DFT results

compound, symmetry, method, formation enthalpy [eV/atom]
tetragonal Al11 Ta2 Ti3, P4mm, PBEsol, -0.36